First-principles data

At the r2SCAN with HSE06 band edges level, a F dopant on an O site (FO) in pyrochlore Tm2Ti2O7 (Wyckoff site 48f, x = 0.42, y = 0.12, z = 0.12, optimal growth conditions for forming this defect) (remark: further charges may be stable) shows a ΔH_f (E_F = E_VBM + E_g/2) of -0.77 eV.
At the r2SCAN with HSE06 band edges level, an In dopant on a Sn site (InSn) in half-Heusler ScAuSn [F-43m] (at the allowed chemical potentials that minimize its formation energy) (remark: Its formation energy is below zero at every Fermi level, so either the crystal takes up this defect in bulk, or a competing phase that would limit it isn't listed) shows a ΔH_f (E_F = E_VBM + E_g/2) of -0.24 eV.
At the r2SCAN+rVV10 with HSE06 band edges level, a Cr dopant on a Sn site (CrSn) in stannite Cu2CdSnTe4 (at the allowed chemical potentials that minimize its formation energy) shows a ΔH_f (E_F = E_VBM + E_g/2) of 1.00 eV.
At the r2SCAN+rVV10 with HSE06 band edges level, a Tm dopant on a Cd site (TmCd) in Cd4Te3S [Pmm2] (1b site (0, 0.5, 0.06), under growth conditions most favorable to the defect) shows a ΔH_f (E_F = E_VBM + E_g/2) of 1.28 eV.
At the r2SCAN with HSE06 band edges level, Ga vacancy in La2GaN3 [C2/c] (in equilibrium with the phases into which the crystal would decompose) (remark: further charges may be stable) shows a ΔH_f (E_F = E_VBM + E_g/2) of 3.73 eV.
According to r2SCAN with HSE06 band edges, a S self-interstitial (S_i) in TlTaS3 [Pnma] (at the allowed chemical potentials that minimize its formation energy) (remark: further charges may be stable) has a ΔH_f (E_F = E_VBM + E_g/2) of 0.74 eV.
At the r2SCAN+rVV10 with HSE06 band edges level, a Sb self-interstitial (Sb_i) in Al4SbAs3 [P-43m] (at the allowed chemical potentials that minimize its formation energy) (remark: further charges may be stable) shows a ΔH_f (E_F = E_VBM + E_g/2) of 3.74 eV.
According to r2SCAN with HSE06 band edges, a Tm vacancy defect (VTm) in RbTmO2 [R-3m] (at the allowed chemical potentials that minimize its formation energy) has a ΔH_f (E_F = E_VBM + E_g/2) of 1.53 eV.
According to r2SCAN+rVV10 with HSE06 band edges, a S vacancy defect (VS) in ScAsS3 [Pnma] (Wyckoff 4c, x = 0.3, y = 0.25, z = 0.21, in the chemical potential limit that most favors the defect) has a ΔH_f (E_F = E_VBM + E_g/2) of 1.19 eV.
At the r2SCAN with HSE06 band edges level, a B vacancy defect (VB) in CuBSeS [Cc] (at the allowed chemical potentials that minimize its formation energy) shows a ΔH_f (E_F = E_VBM + E_g/2) of 0.75 eV.
At the r2SCAN with HSE06 band edges level, a Tb-on-Y antisite defect (TbY) in Rb2TbYO4 [P-3m1] (at the allowed chemical potentials that minimize its formation energy) shows a ΔH_f (E_F = E_VBM + E_g/2) of 0.02 eV.
According to r2SCAN with HSE06 band edges, a F dopant on an O site (FO) in SnTaO3 [C2] (Wyckoff 4c, x = 0.15, y = 0.63, z = 0.34, in the chemical potential limit that most favors the defect) (remark: further charges may be stable; Its formation energy is below zero at every Fermi level, so either the crystal takes up this defect in bulk, or a competing phase that would limit it isn't listed) has a ΔH_f (E_F = E_VBM + E_g/2) of -0.60 eV.